DFT results

rutile SnO2 (P42/mnm), interstitial Fe, charge +3, 5 unpaired electrons, no free-carrier scattering, 1e20 defects/cm³; PBEsol (partly with r2SCAN force constants) + T-matrix and Boltzmann transport (remark: the same calculation in r2SCAN missed its lab check on dopants that give free carriers; the defect's scattering is probably a little low; leaves out scattering by the defect's spin or reorientation; rough, as an atom is too loosely held to be harmonic); average phonon-defect scattering rate at 1.5 THz due to force-constant changes only 35 ns⁻¹; average phonon-defect scattering rate at 2 THz due to force-constant changes only 41 ns⁻¹; average phonon-defect scattering rate at 3 THz due to force-constant changes only 120 ns⁻¹; average phonon-defect scattering rate at 4 THz due to force-constant changes only 140 ns⁻¹; average phonon-defect scattering rate at 6 THz due to force-constant changes only 150 ns⁻¹; average phonon-defect scattering rate at 8 THz due to force-constant changes only 200 ns⁻¹
monoclinic hafnium dioxide (P2$_1$/c), substitutional F on the O site (FO), threefold-coordinated O site, -1 charge state, free-carrier scattering neglected, defect concentration 1×10²⁰ cm⁻³; r2SCAN + T-matrix and Boltzmann transport (remark: this method missed its lab check on dopants that give free carriers; the defect's scattering is probably a little low; the change in the bonds probably reaches beyond the atoms calculated; the host's anharmonic force constants fit less well than usual; sensitive to a small gap between the defect's levels); average phonon-defect scattering rate at 1.5 THz due to force-constant changes only 2.4 ns⁻¹; average phonon-defect scattering rate at 2 THz due to force-constant changes only 9.4 ns⁻¹; average phonon-defect scattering rate at 3 THz due to force-constant changes only 66 ns⁻¹; average phonon-defect scattering rate at 4 THz due to force-constant changes only 76 ns⁻¹; average phonon-defect scattering rate at 6 THz due to force-constant changes only 75 ns⁻¹; average phonon-defect scattering rate at 8 THz due to force-constant changes only 81 ns⁻¹